Calculated properties

the aqueous cleavage of the Si-O bond of Si(OH)3-OSiH3 (a cluster model of SiO2) by H3PO4 with H3O⁺, 3 further explicit waters, etchant at 1 mol/L, its parts already together, an alternative to the lowest path found, associative path by ωB97M-V/SMD//B3LYP-D4 (remark: this method missed its lab check) => Gibbs energy barrier at 25 °C (largest rise from the reactants or any minimum reached first) 72.0 kJ/mol
polar o-phase (Pca21) HfO2 containing uncompensated O vacancies at a site concentration of 1.56%, (111) thin film biaxially strained by -2%, Hf32O63 simulation cell, single-domain state, x_1 along the long axis, x_3 along P measured from fluorite by r2SCAN+rVV10 (remark: not checked against measurements) => piezoelectric constant e33 -1.89 C/m², piezoelectric constant e31 -1.16 C/m², piezoelectric constant e32 -1.52 C/m², piezoelectric constant e15 -0.11 C/m², piezoelectric constant e24 0.69 C/m²
a 2-atom Ag cluster on monolayer 1T-HfS2, lowest form found, unreacted with the surface by HSE06+D3(BJ)//r2SCAN+rVV10 (remark: the same calculation in r2SCAN+rVV10 missed its lab check; the program warned about an electronic state) => binding energy per atom against isolated adatoms (positive if bound) -0.02 eV, energy to detach one atom as an isolated adatom -0.05 eV, binding energy per atom against free atoms (positive if bound) 1.36 eV
amorphous In-Zn oxide (In:Zn = 1:5), Zn atom (bonded to 4 O; 2.51 Å from the defect) at interstitial H (charge -1; as a hydroxyl; nearest metals Zn at 2.4 Å, Zn at 2.5 Å, Zn at 2.5 Å, Zn at 2.5 Å and Zn at 2.6 Å) by HSE06 on r2SCAN geometries (remark: such values missed their lab check; a learned potential made the glass; it may ionize in a larger cell; metals trap two of the electrons, and in HSE06 such forms are almost never as stable as charge +1) => quadrupole coupling C_Q of ⁶⁷Zn -23.5 MHz
NiAs-type PtBi (#194), single-crystalline, (11-20) top surface, in-plane current with I ⟂ [0001], specularity parameter p = 0 at all surfaces by r2SCAN + a Boltzmann size-effect model (remark: not checked against measurements; its bulk resistivity comes from a calculation that missed its lab check) => thin-film resistivity at 295 K (5 nm thick) 19.8 μΩ cm, thin-film resistivity at 295 K (10 nm thick) 15.1 μΩ cm, thin-film resistivity at 295 K (20 nm thick) 12.6 μΩ cm
amorphous In-Ga-Zn oxide (In:Ga:Zn = 1:3:2), O atom (bonded to 2 In, 1 Ga and 1 Zn; to 1 In, 1 Ga and 1 Zn without the defect; 2.50 Å from the defect) at interstitial H (charge -1; as a hydroxyl; nearest metals Ga at 2.4 Å, Zn at 2.6 Å, In at 2.9 Å, Zn at 3.0 Å and Zn at 3.0 Å) by r2SCAN meta-GGA (remark: such values missed their lab check; a learned potential made the glass; metals trap two of the electrons, and in HSE06 such forms are almost never as stable as charge +1; includes a lasting rearrangement of the glass) => quadrupole coupling C_Q of ¹⁷O 2.38 MHz, field-gradient asymmetry η 0.81
[Ru(C2H8N2)(OH)(H2O)3]²⁺ dissolved in water, octahedral, doublet, ligand bound by 2 amine N; ligand, in any protonation state: ethylenediamine by B3LYP-D4/C-PCM with no outer waters => highest harmonic wavenumber 3808 cm-1
elementary step *Al(N(CH3)2)2Cl → *Al(N(CH3)2)Cl + *N(CH3)2 over the Al–Sc-terminated Al3Sc (111) facet by rev-vdW-DF2 => Al-N distance in the transition state (breaking bond) 2.82 Å, magnitude of the transition state's imaginary frequency (rigid slab) 79 cm-1, net Bader charge on the adsorbate in the transition state -1.34 e, zero-point correction to the forward barrier -0.07 eV
*CH4 → *CH3 + *H on Mo5Si3(110) (Si-terminated) by r2SCAN+rVV10//rev-vdW-DF2 (remark: the same calculation in rev-vdW-DF2 missed its lab check) => activation barrier from the adsorbed reactant 1.06 eV, energy of the transition state relative to the gas-phase reactant 0.90 eV
bare TiSi2(001) in the C54 phase, reaction MoCp2H2 → MoH(C5H5)2* + H* (MoCp2H2 = bis(cyclopentadienyl)dihydridomolybdenum), surface cell area 1.57 nm², p = 10 Pa by transition-state theory on optB88-vdW//r2SCAN+rVV10 (remark: r2SCAN+rVV10 missed its lab check on sticking probabilities; a higher saddle may lie on the way; the adsorbed molecule has a nearly broken bond; the slab has a lower form) => Arrhenius activation energy of the reaction from the adsorbed state (250 °C) 0.29 eV, log10 of the rate constant of the reaction from the adsorbed state in s⁻¹ (250 °C) 10.8
amorphous InGaZnO4 of low density (5.53 g/cm³), O atom (bonded to 1 Ga and 2 Zn; 3.23 Å from the defect) at interstitial H (charge -1; as H on metal; nearest metals Zn at 1.7 Å, Zn at 1.7 Å, Ga at 3.3 Å, Zn at 3.5 Å and In at 3.7 Å) by HSE06 on r2SCAN geometries (remark: such values missed their lab check; a learned potential made the glass; usually not the lowest form at this charge) => quadrupole coupling C_Q of ¹⁷O 5.82 MHz
α-quartz SiO2(0001) with 9.7 geminal silanols per nm², intact adsorbed HfCl4, coverage 0.70 per nm² by r2SCAN on r2SCAN+rVV10 geometries => shift of the vacuum level by the adsorbate (relative to the adsorbate-free surface) 0.77 eV
zinc-blende InSb (#216), Cu_i by HSE06 hybrid DFT (remark: a lower state may be missing; this method missed its lab check) => highest stable charge 1 e, lowest stable charge 0.00 e
reaction tmeda* → CH3N(CH3)CH2CHN(CH3)CH3* + H* on Ni/Si-terminated NiSi(010) (axes b < a < c), tmeda: tetramethylethylenediamine by RPBE//rev-vdW-DF2 => energy of the transition state relative to the gas-phase reactant 1.28 eV
amorphous In-Ga-Zn oxide (In:Ga:Zn = 1:1:2), O atom (neighbours Zn at 1.92 Å (which has 5 O), Zn at 1.98 Å (5 O), Zn at 2.01 Å (4 O), In at 2.19 Å (5 O)), defect-free, quenched sample 3, 1 eV broadening, energy scale calibrated to ZnO's measured peak by r2SCAN with half a core hole (remark: such values missed their lab check; a learned potential made the glass) => onset of the O K-edge absorption (where the cross-section reaches 0.25 Mb) 531.83 eV, centroid of the O K-edge absorption (over 528 to 548 eV) 539.08 eV, peak energy of the O K-edge absorption (1st of 4 peaks) 535.1 eV, peak energy of the O K-edge absorption (2nd of 4 peaks) 537.2 eV, peak energy of the O K-edge absorption (3rd of 4 peaks) 539.7 eV, peak energy of the O K-edge absorption (4th of 4 peaks) 541.4 eV
threefold-coordinated Si atom bonded to two Si and one O, close to the Al2O3/Si(001) interface, 0.6 Å into the Si from interface 2, the lower (001) face of Si against Al2O3, total charge +1, reaction: Si-H + H on an anion → bare Si + H2 by HSE06 hybrid DFT (remark: one path at one site in one model; this method missed its lab check) => reverse barrier 0.29 eV
hydroxylated (-111) surface of monoclinic HfO2 with 2.3 terminal OH/nm² and 2.3 bridging OH/nm², band of the rock of CH3 bonded to Si (the lower in wavenumber of 2 such; one mode per cell) at the reacting site after the step O-H* + SiMe2(NMe2)2 → O-SiMe2(NMe2)* + HNMe2, 1.3 nm² surface cell by rev-vdW-DF2 (remark: such values missed their lab check in r2SCAN+rVV10; the product may have lower forms) => harmonic wavenumber 715 cm-1
the gas-phase reaction SnF4(thf) → SnF4 + THF, thf: tetrahydrofuran by a collision-limit estimate on r2SCAN-D4//PBE0-D3(BJ) (remark: not checked against measurements) => log10 of an upper bound on the high-pressure rate constant in s⁻¹ (200 °C) 6.5, log10 of an upper bound on the high-pressure rate constant in s⁻¹ (300 °C) 8.4, log10 of an upper bound on the high-pressure rate constant in s⁻¹ (400 °C) 9.8
bare Ru(0001), reaction RuO4 → RuO3* + O* at a full inhibitor layer of thiophene (bound by thiophene → C4H4S*; 2.5 per nm²), 1.57 nm² cell by optB88-vdW//r2SCAN+rVV10 (remark: not checked against measurements; an unconfirmed saddle) => transition-state energy (relative to the separated reactants) -2.22 eV, activation barrier (from the adsorbed state) 0.49 eV, shift of the transition-state energy by the inhibitor (inhibited less uninhibited surface, each at its best site) 2.34 eV
C (Fd-3m), interstitial C next to interstitial C, charge -1, spin 1/2, about C1 symmetry, nucleus: C with 4 C at 1.49 to 1.58 Å, 4.11 Å from the atom with the most spin by HSE06 hybrid DFT => isotropic ¹³C hyperfine coupling a 51.3 MHz, axial ¹³C hyperfine coupling b (A∥ = a + 2b) 4.00 MHz, net spin on the atom (in its Voronoi cell) 0.038 electrons, net s spin on the atom (in its PAW sphere) 0.007 electrons, net p spin on the atom (in its PAW sphere) 0.022 electrons
clean TiN(100), MoF6 adsorbed on a full inhibitor layer of bis(dimethylamino)dimethylsilane (bound by SiMe2(NMe2)2 → SiC4H12N* + C2H6N*; 1.1 per nm²), surface cell area 1.78 nm², p = 10 Pa by transition-state theory on optB88-vdW//r2SCAN+rVV10 (remark: not checked against measurements; its electronic state is in doubt; with estimated vibrations) => log10 of the equilibrium fractional coverage by the intact molecule, ignoring reactions (400 °C) 0.0
the gas-phase reaction Al(C2H5)2Br → Al(C2H5)Br + C2H5 by a collision-limit estimate on PBE0-D3(BJ) with Lindemann falloff (remark: not checked against measurements) => log10 of an upper bound on the rate constant in s⁻¹ (300 °C, in 100 Pa of N2) -7.1
SrZnSi (P63/mmc), r2SCAN structure by PBEsol + Boltzmann transport with a constant mean free path (remark: the same calculation in r2SCAN missed its lab check; the mean Hall coefficient's sign depends on the scattering that is assumed; may not be converged; so anisotropic that a polycrystal's value can lie far from the mean) => ordinary weak-field Hall coefficient at 295 K (negative if electron-like) (field along a) -15.4 ×10⁻¹⁰ m³/C, ordinary weak-field Hall coefficient at 295 K (negative if electron-like) (field along c) 3.29 ×10⁻¹⁰ m³/C, ordinary weak-field Hall coefficient at 295 K (negative if electron-like) (averaged over directions) -9.14 ×10⁻¹⁰ m³/C
interstitial N at the coincidence interface of Al-terminated θ-CuAl2(001) with Ti(0001), solute coverage 1 atom per 1.08 nm², 3:15 coincidence cell, 15° rotation, Ti strained 0.1% and -3.6% by DFT (PBEsol) (remark: not checked against measurements; an idealized interface, with no sites tried inside the Ti; the partner has distorted; the interface was relaxed in a higher electronic state) => segregation energy from an interstitial site in bulk CuAl2 (negative if bound) (most stable site) -2.12 eV